compound  symmetry  system  functional  remark  result
W3Ti2(0001) surface  R-3m  4.6 Å thin film  r²SCAN  -  surface energy per unit area 2.58 J m⁻²
InNi2La(11-20) surface  R-3m  11.1 Å thin film  BLYP  -  work function 2.78 eV
avogadrite (KBF4)  Pnma  (100) surface, 8.6 Å film  GGA-PBEsol  -  E_vac − E_CBM 0.98 eV
Mn2Li3NaBr4Cl4  Pm  -  HSE06  -  atomic volume 23.3 A^3/atom
SnNiBaGe2  I4mm  Co substitutional on Ni (CoNi), site fraction 1/5  BEEF-vdW  -  DOS within ~0.4 eV of E_F 0.458 states/eV per atom
CoPt3  Pm-3m  Re substituting for Co, 1 in 8  GGA-PBEsol  -  a-axis lattice constant 3.841 Å; average nearest-neighbor distance at the 12-coordinate dopant site 2.719 Å; lattice volume change on a per-atom basis 0.821 %
Cs3Bi2Cl9 (cesium nonachlorodibismuthate)  P321  (0001) surface, 9.4 Å thin film  HSE06  doubtful: it includes the strain energy of another functional's geometry  surface energy per unit area 0.04 J m⁻²
Ga2ZnNi9  P4/mmm  neutral vacancy on the Ni sublattice (VNi) (site 3 of 4), relative to the pure elements, supercell of 48 atoms  r²SCAN  -  E_f 1.39 eV
Zn2Mg(001) surface  C2/c  7.2 Å thin film  LDA  -  work function 3.97 eV
Sb2Se3  -  sheet  r²SCAN  -  E_vac − E_CBM 3.84 eV
In2IrO6  Pnnm  -  r2SCAN+D3(BJ)-ATM  -  ΔH_f -1.25 eV atom⁻¹
Pt2MoSi2Ge(010) surface  Pmc21  9.3 Å thin film  TM  doubtful: it includes the strain energy of another functional's geometry  surface energy per unit area 2.90 J m⁻²
Pt3RhCa2  R-3m  neutral vacancy on the Rh sublattice (VRh), supercell of 24 atoms  SOGGA  -  DOS within ~0.4 eV of E_F 0.566 states/eV per atom
Al3AuY4  P4/mmm  -  PET-MAD-S 1.6 (machine-learned potential)  -  G_Hill 34.50 GPa; Hill-averaged Young's modulus 88.04 GPa; C11 95.72 GPa; C12 49.58 GPa; C13 54.30 GPa; C33 82.69 GPa
ordered In0.6Ga0.4N  Cm  neutral N self-interstitial (N_{i}), relative to the pure elements, supercell of 30 atoms  GGA-PBEsol  -  E_f 2.90 eV
RuSr2LiO6(100) surface  I4/m  10.9 Å thin film  r2SCAN+rVV10  doubtful: it includes the strain energy of another functional's geometry  surface energy per unit area 1.13 J m⁻²